Task: estimate the transition-state theory on r2SCAN+rVV10 (no better than guessing on published processes) result for the initial uptake of TaCl5 after the inhibitor (dimethylamino)trimethylsilane (100 Pa; a layer with a one-molecule gap in each cell wherever it stays, which leaves SiOCH with none) on bare Cu(111) versus methylated amorphous SiO2 (a model of SiOCH), with 2.8 Si-CH3 and 1.4 OH per nm² (precursor at 10 Pa) (remark: this method missed its lab check on sticking probabilities; first steps on ideal surfaces, not a film's selectivity; one patch of a glass that a learned potential made; the slab may have a lower form; this approach missed its lab check on selectivity).
Answer: log10 of the relative uptake rate on Cu(111) versus SiOCH at 250 °C 1.3

Task: estimate the HSE06 on r2SCAN geometries result for an In atom (bonded to 5 O and 1 H; to 6 O without the defect; 2.18 Å from the defect) at an O vacancy holding one H (charge +1; as H on metal; the missing O was bonded to 2 In and 1 Ga; nearest metals Ga at 1.8 Å, In at 2.2 Å, In at 3.0 Å, Ga at 3.7 Å and Ga at 3.7 Å) in glassy InGaZnO4 (remark: such values missed their lab check, which had only other elements; a learned potential made the glass).
Answer: ¹¹⁵In NMR quadrupolar coupling parameter C_Q -338 MHz

Task: estimate the RPBE//rev-vdW-DF2 result for NH3 surface species on a NbSi2(10-12) slab with silicon termination (remark: the same calculation in rev-vdW-DF2 missed its lab check).
Answer: energy of adsorption (negative = exothermic) -0.46 eV

Q: What does PBEsol give for W at the Mo(110)/TaN(0001) coincidence interface with Ta-terminated WC-type TaN (one solute atom per 1.05 nm², matched at 15:14 surface cells, rotated by 0.4°, TaN strained by 1.4% and -0.7%) (remark: not checked against measurements; an idealized interface, with no sites tried inside the TaN)?
A: The min E_seg vs. substitutional solute in bulk Mo (E_seg < 0: segregation favored) is 0.00 eV.

Q: What does r²SCAN give for an O atom (bonded to 3 In; to 3 In and 1 Ga without the defect; 2.71 Å from the defect) at an O vacancy (charge 0; the missing O was bonded to 2 In and 2 Ga; nearest metals Ga at 1.5 Å, Ga at 1.7 Å, In at 2.3 Å, In at 2.4 Å and Ga at 3.4 Å) in amorphous InGaZnO_x (In/Ga/Zn molar ratio 4/1/1) (remark: such values missed their lab check; a learned potential made the glass; the structure isn't a minimum in HSE06)?
A: The ¹⁷O quadrupole coupling constant (C_Q) is 4.18 MHz and the η_Q is 0.63.

Task: estimate the r2SCAN-D4//ωB97X-D3(BJ) result for the electron-induced heterolytic cleavage InF2I → InF2⁺ + I⁻ in the gas phase (remark: not checked against measurements).
Answer: thermochemical threshold E_th(0 K) 8.62 eV

Q: What does PBEsol give for a substitutional Mo atom (Mo_Rh) in Rh [Fm-3m, No. 225] (remark: this method missed its lab check)?
A: The ΔE^f (hydrostatic, ΔV/V_0 = -1.5%) is 43 meV, the ΔE^f (hydrostatic, ΔV/V_0 = +1.5%) is -40 meV, the ΔE_f at -2% biaxial strain in the (111) plane is 90 meV, the ΔE_f at +2% biaxial strain in the (111) plane is -75 meV, the change in defect formation energy at -1% strain under uniaxial stress along [100] is 10 meV and the change in defect formation energy at +1% strain under uniaxial stress along [100] is -11 meV.

Q: What does RPBE give for Si-vacancy-assisted migration of Si-site B in CaF2-type NiSi2 (path: the lowest for long-range travel) (remark: not checked against measurements)?
A: The lowest eigenvalue of the saddle-point elastic dipole tensor relative to the orientation-averaged ground state (positive for lattice expansion) is -4.3 eV, the ΔP_2 (ΔP_1 ≤ ΔP_2 ≤ ΔP_3), principal values of the saddle-point elastic dipole minus the orientation-averaged ground-state dipole, positive = expansive is -3.0 eV and the highest principal value of the activation elastic dipole tensor (saddle point minus orientation-averaged ground state, positive for expansion) is 3.1 eV.

Task: estimate the LDA on r2SCAN geometries result for the CTB on (111) in Ir [Fm-3m, No. 225] (remark: not checked against measurements).
Answer: fault energy per unit area 187 mJ/m²

Q: What does ωB97M-V/C-PCM//B3LYP-D4 give for the aqueous reaction of HF with Si(NH2)(OH)2–N(SiH3)2 (a molecular model of silicon nitride) to cleave the Si–N linkage (3 further explicit waters, etchant at 1 mol/L, an alternative to the lowest path found, associative path) (remark: this method missed its lab check; ωB97M-V's Si-N barriers are far below those from measured etch rates)?
A: The ΔG‡ at 25 °C (maximum rise in G from the reactants or any prior minimum) is 77.2 kJ/mol.

Task: estimate the transition-state theory on optB88-vdW//r2SCAN+rVV10 result for H2 adsorbed on a full inhibitor layer of iodoethane (bound by EtI → C2H5* + I*; 2.7 per nm²) on Cu(111) (clean surface) (1.48 nm² cell, gas at 10 Pa) (remark: r2SCAN+rVV10 missed its lab check on layers' densities and losses).
Answer: log10(θ) at adsorption-desorption equilibrium for the intact molecule, 250 °C, reactions ignored -6.8

Task: estimate the optB88-vdW//rev-vdW-DF2 result for the reaction Ti(N(CH3)2)2(NH)Cl2* → Ti(N(CH3)2)2(NH)Cl* + Cl* on N/Ti-terminated TiN(100) (remark: the same calculation in rev-vdW-DF2 missed its lab check).
Answer: energy barrier for the surface reaction from the adsorbed initial state 0.56 eV

Q: What does r²SCAN give for a single Ca vacancy at the mixed Ca/Si-terminated CaSi(001) surface (CrB type) (ideal cut) (remark: this method missed its lab check on pure metals' adatoms; its lowest form is Si vacancy plus Si on Ca's site; a lower path may exist; may not be converged with the cell's size; this ideal face wouldn't be stable in equilibrium; uses lower magnetic states in which it wasn't relaxed)?
A: The diffusion activation energy Q = E_f + E_m across [100], stoichiometric crystal at 300 °C is 3.62 eV.

Q: What does B3LYP-D4/C-PCM give for the first transition state in the aqueous cleavage of the Si-N bond of Si(NH2)2(OH)-NHSiH3 (a cluster model of silicon nitride) by HF with H3O⁺ (3 further explicit waters, etchant at 1 mol/L, its parts already together, associative path; at this point: Si-F forms and H transfer)?
A: The Si–N_LG distance (LG: leaving group) is 1.700 angstrom, the modulus of the imaginary frequency ω_i is 68 1/cm, the d(Si–F) of the forming bond is 2.608 angstrom and the ∠(incoming group···central atom–leaving group) is 80 °.

Q: What does PBEsol on r2SCAN geometries give for Mo_Ta substitutional defect in amorphous Ta50N32O18 (mean over sites) (remark: not checked against measurements; a learned potential made the glass; the electronic state varies in some hops; sites were chosen for an easy hop of the host's atom)?
A: The vacancy exchange barrier with a neighboring Ta vacancy is 1.53 eV.

Q: What does transition-state theory on rev-vdW-DF2//r2SCAN+rVV10 give for the reaction OH* + aniline → NHPh* + H2O (surface group's replacement) on hydroxylated (101) surface of α-cristobalite SiO2, 4.9 OH nm⁻², all single silanols (1.63 nm² cell) (remark: not checked against measurements)?
A: The lg(k/s⁻¹), adsorbed state → TS, at 300 °C is -3.1 and the lg(k/s⁻¹), adsorbed state → TS, at 400 °C is -0.8.

Task: estimate the r²SCAN result for tetragonal (P42/nmc) Hf0.5Zr0.5O2 with Ce on 6.25% of the cation sites (clamped to the polar phase's (111) plane at +2% biaxial strain, in its own lowest orientation, one quasi-random Hf15Zr15Ce2O64 cell) (remark: the same calculation in r2SCAN+rVV10 missed its lab check; the tetragonal cell is distorted, and is tetragonal only on average).
Answer: relative energy with respect to the ferroelectric Pca2_1 film 20.3 meV per formula unit

Task: estimate the r2SCAN+rVV10 result for monoclinic (P21/c) Hf0.5Zr0.5O2 with Y on 6.25% of the cation sites, Sc on 6.25% of the cation sites and compensating vacancies on 3.12% of the O sites (stress-free, one quasi-random Hf14Zr14Y2Sc2O62 cell) (remark: not checked against measurements).
Answer: short lattice constant of the pseudocubic cell 5.163 angstrom, intermediate pseudocubic lattice parameter 5.187 angstrom and longest pseudocubic lattice parameter 5.320 angstrom

Q: What does ωB97M-V//r2SCAN+rVV10 give for the reaction [C2H3O2]* + Hf(MeCp)2Me2 → Me* + [C2H3O2]Hf(MeCp)2Me* (Hf(MeCp)2Me2 = dimethylbis(methylcyclopentadienyl)hafnium) at a full inhibitor layer of acetic acid (bound by AcOH + OH* → C2H3O2* + H2O; 6.7 per nm²) on a-HfO2 with an OH site density of 6.7 sites/nm² (1.19 nm² cell) (remark: not checked against measurements; from a constrained structure, not a true saddle; one patch of a glass that a learned potential made)?
A: The apparent barrier (transition state vs. separated reactants) is 1.00 eV and the ΔE‡ (from the adsorbed state) is 1.99 eV.

Q: What does scalar-relativistic CCSD(T) give for a single gas-phase pair of neutral V and Mn atoms (lowest electronic state found, relative to the separate atoms) (remark: not checked against measurements; less sure, as one determinant describes the pair poorly)?
A: The E_int at R = 1.2 Å is 12.44 eV, the E_int at R = 1.3 Å is 5.349 eV, the E_int at R = 1.4 Å is 2.036 eV, the E_int at R = 1.5 Å is 0.309 eV and the E_int at R = 1.6 Å is -0.327 eV.

Task: estimate the ωB97X-D3(BJ) result for gaseous Ir(C4H6)⁺ (singlet, cation of: (butadiene)iridium).
Answer: Hirshfeld partial charge on iridium 0.53 e and Hirshfeld charge on the butadiene ligand 0.47 e

Q: What does a collision-limit estimate on r2SCAN-D4//PBE0-D3(BJ) give for the gas-phase reaction Mg(OiPr)2 → Mg(OiPr) + OiPr (remark: not checked against measurements)?
A: The log10(k∞,max/s⁻¹) at 200 °C is -22.1, the log10(k∞,max/s⁻¹) at 300 °C is -14.9 and the log10(k∞,max/s⁻¹) at 400 °C is -9.8.

Task: estimate the r²SCAN result for Cl occupying Mo sites at the (211) twin boundary of C11b MoSi2 (one solute atom per 0.85 nm²) (remark: not checked against measurements; the solute relaxes over 1 Å off that site).
Answer: E_seg,min (from a substitutional site in bulk MoSi2, negative if bound) -2.58 eV

Q: What does B2GP-PLYP-D3(BJ)//ωB97X-D3(BJ) give for the gas-phase dissociative electron attachment e⁻ + SeH(NH2) → Se(NH2) + H⁻ (remark: not checked against measurements)?
A: The thermochemical threshold E_th(0 K) is 2.19 eV.